[r²SCAN] Co2NbZr [P2_1/m]: n(Zr 4d) per atom summed over filled states = 3.1, occupied Zr 4d band center relative to the Fermi level = -2.14 eV, n(Nb 4d) per atom summed over filled states = 4.4, occupied Nb 4d band center relative to the Fermi level = -2.49 eV, n(Co 3d) per atom summed over filled states = 7.8, occupied Co 3d band center relative to the Fermi level = -2.08 eV
[r2SCAN+rVV10] C22H38N2O6S2 [P-1]: n(N 2p) per atom summed over filled states = 3.6, VBM-referenced center of mass of the occupied N 2p partial DOS = -7.02 eV, n(S 3p) per atom summed over filled states = 1.5, VBM-referenced center of mass of the occupied S 3p partial DOS = -6.59 eV